r2SCAN meta-GGA run on substitutional Co on a Si site at the tetragonal MoSi2(110)/β-Si3N4(0001) coincidence interface, Si-site substitutional solute 1.0 Å off the interface plane, 1 solute per 0.53 nm², 3:1 surface-cell ratio, 29.9° in-plane rotation, Si3N4 under 3.1% and 2.8% strain (remark: not checked against measurements; an idealized interface, with no sites tried inside the Si3N4) finished: segregation energy from a substitutional site in bulk MoSi2 (negative if bound) = -0.98 eV
r2SCAN on HSE06 geometries run on rutile SnO2 (space group P42/mnm), Zn on Sn's site, charge +1, spin 3/2, about Cs symmetry (remark: a lower, rearranged state exists) finished: net spin on all the O atoms = 3.04 electrons, net spin on all the Sn atoms = -0.06 electrons, net spin on all the Zn atoms = 0.01 electrons
PBEsol on HSE06 geometries run on zinc-blende Si0.5Ge0.5 (space group F-43m), Zn_Si defect, an ordered alloy, charge 0, spin 1, about C3v symmetry, nucleus: Ge with 3 Si at 2.37 to 2.40 Å and 1 Zn at 2.46 Å, with the most spin, mean of 3 alike (remark: probably depends on the cell's size; the isotropic part lacks core polarization) finished: isotropic ⁷³Ge hyperfine coupling a = -7.72 MHz, axial ⁷³Ge hyperfine coupling b (A∥ = a + 2b) = -2.75 MHz
r2SCAN meta-GGA run on amorphous multicomponent oxide with In, Ga and Zn cations in a mole ratio of 2:1:2, O atom (bonded to 2 In, 1 Ga and 1 Zn; 3.94 Å from the defect) at interstitial H (charge -1; as H on metal; nearest metals In at 1.8 Å, Zn at 1.9 Å, Ga at 2.7 Å, Zn at 2.8 Å and In at 3.6 Å) (remark: not checked against measurements; a learned potential made the glass; usually not the lowest form at this charge; includes a lasting rearrangement of the glass; without the cell's charged background, about 0.2 eV higher per unit of positive charge; with the core hole its sign may differ) finished: initial-state O 1s binding-energy shift (relative to its element's mean in the defect-free film) = 0.50 eV, initial-state O 1s binding-energy shift (relative to the same atom without the defect) = 0.01 eV
r2SCAN on r2SCAN+rVV10 geometries run on am-HfO2 with a surface OH concentration of 6.7 per nm², O atom (bonded to S, and to Hf of the surface) of intact adsorbed SO2, adsorbed at an areal density of 0.84/nm² (remark: one small patch, and a learned potential made the glass) finished: Bader charge of O (ground state) = -1.33 e, Bader charge of O (with the core hole, counting its charge) = -0.77 e, adsorbate's gain of Bader electrons with the core hole (which overstates the charge transfer) = 0.31
TASK on r2SCAN+rVV10 geometries run on wurtzite-structured Al0.67Sc0.33N(0001) thin film with ruthenium (0001) top and bottom electrodes shorted together, 8 cation planes thick, ordered alloy with zigzag chains of the rarer cation, hcp Ru strained to fit the film, abrupt single-domain model, with 1/3 N added for each outermost cation at its top interface (remark: not checked against measurements) finished: difference between the polarities in the two interfaces' mean electron barrier (polarized up minus down) = -0.24 eV
RPBE//rev-vdW-DF2 run on H loss from adsorbed H2O to give OH* and H* on Ir(111) after preadsorption of 1.9 C5H5 per nm², surface cell area 1.61 nm² (remark: the layer has a lower arrangement that the search missed; counts from the reactant's rearranged layer; the top may be too high, as its layer is in a higher form than the reactant's) finished: reverse activation barrier from the separately adsorbed products = 0.54 eV, energy of the transition state relative to the gas-phase reactant = 0.79 eV
r2SCAN meta-GGA run on amorphous In-Zn oxide (In:Zn = 5:1), In atom (bonded to 6 O at 2.12 to 2.36 Å), defect-free, quenched sample 3 (remark: such values missed their lab check, which had only other elements; a learned potential made the glass; the sign means little, as η is near 1) finished: quadrupole coupling C_Q of ¹¹⁵In = 94 MHz, field-gradient asymmetry η = 0.93